DFT results

| crystal | symmetry | theory | energy of mixing from Ga4AlAs3Sb2 and In4AlAs3Sb2 in the R3m structure [meV/atom] |
|---|---|---|---|
| In3GaAlAs3Sb2 | Cm | r2SCAN | 10.10 |